First-principles data

## HfSnS4 [C2/m], sheet, 1 layer
PBE+D3(BJ) results
cleaving energy: 0.34 J/m2

## chromium(III) tantalate (CrTaO<sub>4</sub>) [Cmmm], (100) face, 6.5 Å thick film
PBE results
net magnetization: 0.47 μ_B/atom

## diamond-cubic Ge [Fd-3m], (001) surface, 18.7 Å film, hydrogen-capped
PBE results
slab thickness between the outermost non-H nuclei: 17.11 Å
shortest distance between non-H atoms: 2.469 Å

## Ba<sub>4</sub>CoCuHg<sub>2</sub>O<sub>8</sub> [I4/mmm]
PET-OMat-S (machine-learned potential) results
G<sub>Hill</sub>: 21.47 GPa
polycrystalline Young's modulus (Hill): 57.80 GPa
highest zone-center phonon frequency of the computed cell: 589.9 cm^-1
ΔH<sub>mix</sub> relative to HgBa<sub>2</sub>CuO<sub>4</sub> (P4/mmm) and HgBa<sub>2</sub>CoO<sub>4</sub> (P4/mmm): 2.701 meV per atom